LaTaO4 (Cmc21) (+1.5% shear strain between [100] and [010]) was studied in PET-OMAD-S+D3(BJ) (machine-learned potential), where its elastic strain energy equals 0.490 meV atom⁻¹ and its shearing stress equals 0.750 GPa.